Simulation summary

We ran N12-SX on a two-dimensional (2D) nanosheet of BrCoTe (C2/m, monoclinic) (5 ML) and found that its theoretical Eg is 1.4 eV.
We ran r2SCAN+D3(BJ) on a substitutional lanthanum impurity at the lutetium site (LaLu) in lutetium dititanate (C2/m, monoclinic) (1 in every 6 substituted) and found that its theoretical largest eigenvalue gap in the neighborhood of the Fermi level is 4.200 eV and its theoretical electronic gap between occupied and empty levels is 4.200 eV.
We ran HISS on HfS6SnTa (P3m1, trigonal) and found that its average DOS within approximately ±0.4 eV of the Fermi level is 0.181 states/eV per atom.
We ran r2SCAN on an AgAl2Co(100) slab (I-4m2, tetragonal) (film thickness 7.3 Å) and found that its E_vac − EF is 4.3 eV.
We ran PBEsol on an Au3Hf2(100) slab (P4/nmm, tetragonal) (film thickness 8.8 Å) and found that its E_vac − EF is 4.1 eV.
We ran r2SCAN+D3(BJ)-ATM on the (11-20) surface of Sn3P4 (R-3m) (6.1 Å film) and found that its average DOS within approximately ±0.2 eV of the Fermi level is 0.338 states/eV per atom.
We ran MS-PBEl on a neutral gallium monovacancy (VGa) in AsGaRa (P3m1, trigonal) (27-atom cell, μi = μi(pure element)) (remark: doubtful: it includes the strain energy of another functional's geometry) and found that its formation energy is 0.0 eV.
We ran r2SCAN on neutral ruthenium on the niobium site (RuNb) in GeNbRu (P-6m2, hexagonal) (36-atom cell, μi = μi(pure element)) (remark: doubtful) and found that its formation energy is 1.1 eV.